DFT results

Compound & Symmetry & Method & Remark & Formation energy [eV per atom] & observed \\
\hline
LaPdBi$_{2}$ & P4/nmm & GGA-PBEsol & - & -0.8 & - \\
Be$_{6}$Hg$_{2}$MgZn$_{3}$Te$_{12}$ & Cm & HSE & - & -0.5 & - \\
Y$_{3}$ZnAl$_{2}$ & P$\bar{3}$m1 & MACE-MPA-0 (machine-learned potential) & - & -0.4 & - \\
SnHfGe$_{2}$O$_{7}$ & C2 & r²SCAN & - & -2.2 & - \\
Ga6TeSe2S3 & P3m1 & r2SCAN+D3(BJ) & - & -0.7 & - \\
MgYPd5AsP & P4mm & MACE-MPA-0 (machine-learned potential) & - & -0.8 & - \\
V2MnBr6 & C2/m & r2SCAN+rVV10 & not the ground state & -1.5 & - \\
SiC & Amm2 & r2SCAN+rVV10 & - & 0.1 & SiC (phase not stated): formation enthalpy = -15 kcal/mol (298 K) \\
NaTl3Br4 & Cmmm & MACE-MPA-0 (machine-learned potential) & - & -1.2 & - \\
HfPtSi & Pnma & GGA-PBEsol & - & -1.2 & - \\
AgAuGa$_{2}$Se$_{4}$ & I$\bar{4}$ & GGA-PBEsol & - & -0.4 & - \\
Y$_{2}$NiZn & Fm$\bar{3}$m & TPSS & - & -0.3 & - \\
CdZn$_{5}$Te$_{6}$ & Cm & GGA-PBEsol & - & -0.4 & - \\
HfNi6Ge6 & P6/mmm & BEEF-vdW & doubtful: it includes the strain energy of another functional's geometry & -0.3 & - \\
SrMoF$_{6}$ & R$\bar{3}$ & DFT-LDA & doubtful: it includes the strain energy of another functional's geometry & -3.2 & - \\
WPt$_{4}$Cu$_{3}$ & I4/mmm & HSE & doubtful: it includes the strain energy of another functional's geometry & -0.2 & - \\